We ran r²SCAN+SOC on La$_{2}$Pd$_{4}$GaAl$_{3}$ (space group No. 115) (uniaxial strain ∥ [001]: -3.6%, transverse dimensions constant) and found that its theoretical E$_{g}$ is 0.00 eV.

We ran HSE06 hybrid DFT on Hf$_{6}$ZrTiN$_{2}$ (space group No. 123) (ordered P4/mmm structure with 33% unlike-atom pairs) and found that its theoretical E$_{g}$ is 0.00 eV.

When CrAg$_{3}$Te$_{4}$ (space group No. 215) (with the lattice vectors of CrAg$_{3}$Se$_{4}$) is calculated with HSE06 hybrid DFT, the theoretical E$_{g}$ is 0.00 eV.

When InAlSe$_{3}$ (space group No. 36) is calculated with DD-RSH-CAM, the theoretical E$_{g}$ is 2.47 eV.

We ran BLYP on W$_{2}$Nb (space group No. 63) and found that its theoretical E$_{g}$ is 0.00 eV.

When In4P2AsSb (space group P3m1) is calculated with HSE06 hybrid DFT, the theoretical E$_{g}$ is 0.00 eV.

When Ru$_{3}$RhCo$_{6}$ (space group No. 156) (+4.5% strain applied along the [1$\bar{1}$00] axis) is calculated with HSEsol, the theoretical E$_{g}$ is 0.00 eV.

When Pb$_{3}$MgO (space group No. 221) is calculated with r2SCAN meta-GGA, the theoretical E$_{g}$ is 0.00 eV.